First-principles data

r2SCAN meta-GGA run on monoclinic Y₃ONS₂ (No. 12), evaluated at temperature T = 600 K finished: median heat-carrier speed in the most thermally conductive direction = 2.2 km/s, median relaxation time of heat-carrying phonons along the highest-κ direction = 6.2 ps
r2SCAN meta-GGA run on tetragonal Ba₃Mn₂S₇ (No. 139), evaluated at temperature T = 300 K finished: median heat-carrier speed in the most thermally conductive direction = 1.5 km/s, median relaxation time of heat-carrying phonons along the highest-κ direction = 2.3 ps
r²SCAN+rVV10 run on hexagonal LaHBr₂ (No. 194), evaluated at temperature T = 300 K finished: median group speed of heat-carrying modes in the direction of poorest heat conduction = 1.2 km/s, κ-weighted median phonon lifetime for transport along the least conductive direction = 41 ps
r2SCAN meta-GGA run on orthorhombic ZrGe₂ (No. 63), evaluated at temperature T = 300 K finished: median group speed of heat-carrying modes in the direction of poorest heat conduction = 2.1 km/s, κ-weighted median phonon lifetime for transport along the least conductive direction = 16 ps
r²SCAN+rVV10 run on rhombohedral YInTeSe (No. 160), evaluated at temperature T = 300 K finished: median group speed of heat-carrying modes in the direction of poorest heat conduction = 0.98 km/s, κ-weighted median phonon lifetime for transport along the least conductive direction = 10 ps
r²SCAN+rVV10 run on orthorhombic SeO₂ (No. 19), evaluated at temperature T = 300 K finished: median heat-carrier speed in the most thermally conductive direction = 2.3 km/s, median relaxation time of heat-carrying phonons along the highest-κ direction = 4.1 ps
r2SCAN meta-GGA run on TlSe-type KInS₂, evaluated at temperature T = 300 K finished: median heat-carrier speed in the most thermally conductive direction = 2.8 km/s, median relaxation time of heat-carrying phonons along the highest-κ direction = 7.4 ps
r2SCAN meta-GGA run on monoclinic HgWO₄ (No. 15), evaluated at temperature T = 300 K finished: median heat-carrier speed in the most thermally conductive direction = 1.6 km/s, median relaxation time of heat-carrying phonons along the highest-κ direction = 12 ps
r²SCAN+rVV10 run on orthorhombic Ba₂LaInS₅ (No. 36), evaluated at temperature T = 300 K finished: median heat-carrier speed in the most thermally conductive direction = 1.3 km/s, median relaxation time of heat-carrying phonons along the highest-κ direction = 5.2 ps
r2SCAN meta-GGA run on monoclinic BiAu₃O₆ (No. 12), evaluated at temperature T = 300 K finished: median group speed of heat-carrying modes in the direction of poorest heat conduction = 1.1 km/s, κ-weighted median phonon lifetime for transport along the least conductive direction = 5.7 ps
r²SCAN+rVV10 run on aurivilliusite (Hg₂OI), evaluated at temperature T = 300 K finished: median heat-carrier speed in the most thermally conductive direction = 0.81 km/s, median relaxation time of heat-carrying phonons along the highest-κ direction = 3.3 ps
r2SCAN meta-GGA run on tetragonal KMnP (No. 129), evaluated at temperature T = 300 K finished: median group speed of heat-carrying modes in the direction of poorest heat conduction = 1.2 km/s, κ-weighted median phonon lifetime for transport along the least conductive direction = 20 ps
r2SCAN meta-GGA run on AgIrTeO6 (P-31c), at 300 K finished: median group speed of heat-carrying modes in the direction of poorest heat conduction = 1.1 km/s, κ-weighted median phonon lifetime for transport along the least conductive direction = 14 ps
r²SCAN+rVV10 run on rhombohedral CrP₂Se₆ (No. 146), evaluated at temperature T = 600 K finished: median group speed of heat-carrying modes in the direction of poorest heat conduction = 1.2 km/s, κ-weighted median phonon lifetime for transport along the least conductive direction = 18 ps
r²SCAN+rVV10 run on AuAsSe (Cm), at 600 K finished: median group speed of heat-carrying modes in the direction of poorest heat conduction = 0.77 km/s, κ-weighted median phonon lifetime for transport along the least conductive direction = 12 ps
r²SCAN+rVV10 run on hexagonal ordered W₀.₂₅Mo₀.₇₅TeS (No. 187), evaluated at temperature T = 600 K finished: median heat-carrier speed in the most thermally conductive direction = 2.3 km/s, median relaxation time of heat-carrying phonons along the highest-κ direction = 20 ps
r2SCAN meta-GGA run on monoclinic RbV₅S₈ (No. 8), evaluated at temperature T = 600 K finished: median heat-carrier speed in the most thermally conductive direction = 2.0 km/s, median relaxation time of heat-carrying phonons along the highest-κ direction = 3.5 ps
r²SCAN+rVV10 run on rhombohedral SnS₂ (No. 166), evaluated at temperature T = 600 K finished: median heat-carrier speed in the most thermally conductive direction = 2.7 km/s, median relaxation time of heat-carrying phonons along the highest-κ direction = 6.8 ps
r²SCAN+rVV10 run on monoclinic NbS₂Cl₂ (No. 12), evaluated at temperature T = 600 K finished: median heat-carrier speed in the most thermally conductive direction = 2.9 km/s, median relaxation time of heat-carrying phonons along the highest-κ direction = 7.0 ps
r2SCAN meta-GGA run on tetragonal K₂BaTa₂O₇ (No. 139), evaluated at temperature T = 300 K finished: median heat-carrier speed in the most thermally conductive direction = 2.3 km/s, median relaxation time of heat-carrying phonons along the highest-κ direction = 4.7 ps
r²SCAN+rVV10 run on CrSBr (Pmmn), at 600 K finished: median heat-carrier speed in the most thermally conductive direction = 2.4 km/s, median relaxation time of heat-carrying phonons along the highest-κ direction = 5.9 ps
r2SCAN meta-GGA run on CaYCuTeS2 (Cmcm), at 600 K finished: median group speed of heat-carrying modes in the direction of poorest heat conduction = 1.9 km/s, κ-weighted median phonon lifetime for transport along the least conductive direction = 8.2 ps
r²SCAN+rVV10 run on monoclinic BiIn₂GaS₆ (No. 11), evaluated at temperature T = 300 K finished: median group speed of heat-carrying modes in the direction of poorest heat conduction = 1.5 km/s, κ-weighted median phonon lifetime for transport along the least conductive direction = 37 ps
r2SCAN meta-GGA run on RbPbIO6 (P6322), at 600 K finished: median group speed of heat-carrying modes in the direction of poorest heat conduction = 1.4 km/s, κ-weighted median phonon lifetime for transport along the least conductive direction = 7.3 ps